First-principles data

am-InGaZnO$_4$, Zn atom (bonded to 4 O; 3.95 Å from the defect) at an O vacancy holding two H (charge 0; as two H on metals; the missing O was bonded to 1 In, 1 Ga and 1 Zn; nearest metals Ga at 1.9 Å, Zn at 2.3 Å, In at 2.5 Å, Ga at 2.8 Å and Ga at 3.1 Å) by r²SCAN (remark: not checked against measurements; a learned potential made the glass; includes a lasting rearrangement of the glass; with the core hole its sign may differ) -> Zn 1s BE shift (initial state only) vs. mean Zn BE of the defect-free film -0.05 eV, initial-state Zn 1s core-level shift (CLS) from the same atom's binding energy in the pristine structure -0.05 eV